DFT results

formula; space group; method; result
Au3Ba2P; Pmm2; r2SCAN; "Ba 5d PDOS at E_F (states/eV/Ba atom) 0.45; Au 5d PDOS at E_F (states/eV/Au atom) 0.049; P 3p PDOS at E_F (states/eV/P atom) 0.28"
Sr6As3O2; I4/mmm; r²SCAN+rVV10; "Sr 4d PDOS at E_F (states/eV/Sr atom) 0.15; As 4s PDOS at E_F (states/eV/As atom) 0.002; As 4p PDOS at E_F (states/eV/As atom) 1.43; O 2p PDOS at E_F (states/eV/O atom) 0.090"
La6Zn5Si; Cmmm; r2SCAN; "La 5d PDOS at E_F (states/eV/La atom) 1.14; La 4f PDOS at E_F (states/eV/La atom) 0.13; Zn 3d PDOS at E_F (states/eV/Zn atom) 0.014; Si 3p PDOS at E_F (states/eV/Si atom) 0.46"
Y2Ni4Al5; Fmmm; r2SCAN; "Y 4d PDOS at E_F (states/eV/Y atom) 0.46; Ni 3d PDOS at E_F (states/eV/Ni atom) 0.40; Al 3p PDOS at E_F (states/eV/Al atom) 0.28"
PtTa2S6; C2/m; r²SCAN+rVV10; "Pt 5d PDOS at E_F (states/eV/Pt atom) 0.10; Ta 5d PDOS at E_F (states/eV/Ta atom) 0.23; S 3p PDOS at E_F (states/eV/S atom) 0.058"
Mg2RhAg; P4/mmm; r2SCAN; "Rh 4d PDOS at E_F (states/eV/Rh atom) 0.34; Ag 4d PDOS at E_F (states/eV/Ag atom) 0.038"
Cu2NiGaS4; I-42m; r2SCAN; "Cu 3d PDOS at E_F (states/eV/Cu atom) 0.36; Ni 3d PDOS at E_F (states/eV/Ni atom) 0.72; Ga 4s PDOS at E_F (states/eV/Ga atom) 0.009; Ga 4p PDOS at E_F (states/eV/Ga atom) 0.036; S 3p PDOS at E_F (states/eV/S atom) 0.33"
AgRu2La4; Cc; r2SCAN; "La 5d PDOS at E_F (states/eV/La atom) 0.64; La 4f PDOS at E_F (states/eV/La atom) 0.058; Ru 4d PDOS at E_F (states/eV/Ru atom) 0.26; Ag 4d PDOS at E_F (states/eV/Ag atom) 0.029"
Cd3AgBr8; C2/m; r²SCAN+rVV10; "Ag 4d PDOS at E_F (states/eV/Ag atom) 0.39; Cd 4d PDOS at E_F (states/eV/Cd atom) 0.001; Br 4p PDOS at E_F (states/eV/Br atom) 0.15"
ordered LaAuSn0.5Si0.5; P3m1; r2SCAN; "La 5d PDOS at E_F (states/eV/La atom) 0.62; La 4f PDOS at E_F (states/eV/La atom) 0.046; Au 5d PDOS at E_F (states/eV/Au atom) 0.039; Sn 5s PDOS at E_F (states/eV/Sn atom) 0.007; Sn 5p PDOS at E_F (states/eV/Sn atom) 0.15; Si 3p PDOS at E_F (states/eV/Si atom) 0.16"
Y2PS; P4/mmm; r2SCAN; "Y 4d PDOS at E_F (states/eV/Y atom) 0.46; P 3p PDOS at E_F (states/eV/P atom) 0.084; S 3p PDOS at E_F (states/eV/S atom) 0.058"
Mn2FePd8; C2/m; r2SCAN; "Mn 3d PDOS at E_F (states/eV/Mn atom) 0.13; Fe 3d PDOS at E_F (states/eV/Fe atom) 0.70; Pd 4d PDOS at E_F (states/eV/Pd atom) 0.34"
Hf3TiN4; Pm-3m; r2SCAN; "Hf 5d PDOS at E_F (states/eV/Hf atom) 0.38; Ti 3d PDOS at E_F (states/eV/Ti atom) 1.14; N 2p PDOS at E_F (states/eV/N atom) 0.10"
Ga3Mn4Ti2; C2/m; r2SCAN; "Ti 3d PDOS at E_F (states/eV/Ti atom) 0.28; Mn 3d PDOS at E_F (states/eV/Mn atom) 0.23; Ga 4s PDOS at E_F (states/eV/Ga atom) 0.017; Ga 4p PDOS at E_F (states/eV/Ga atom) 0.13"
Nb2Ti3Ge3; P6_3/mcm; r2SCAN; "Ti 3d PDOS at E_F (states/eV/Ti atom) 1.07; Nb 4d PDOS at E_F (states/eV/Nb atom) 0.77; Ge 4s PDOS at E_F (states/eV/Ge atom) 0.012; Ge 4p PDOS at E_F (states/eV/Ge atom) 0.063"
GaSiP3; Pnma; r2SCAN; "Ga 4s PDOS at E_F (states/eV/Ga atom) 0.021; Ga 4p PDOS at E_F (states/eV/Ga atom) 0.001; Si 3p PDOS at E_F (states/eV/Si atom) 0.004; P 3p PDOS at E_F (states/eV/P atom) 0.029"